DFT results

the reaction Rh(MeCp)(chd)* + O* → Rh(cyclo[CH2CHCHCHCHCH])(MeCp)* + OH* on Rh(100), chd: 1,3-cyclohexadiene | rev-vdW-DF2 | carbon-hydrogen distance in the activated complex (bond being broken): 1.33 Å | H-O separation at the saddle point for the nascent bond: 1.25 Å | magnitude of the imaginary frequency at the transition state in the rigid-slab approximation: 1253 cm⁻¹ | Q_ads^TS (Bader, net): -0.64 e | zero-point vibrational energy correction to the forward reaction barrier: -0.17 eV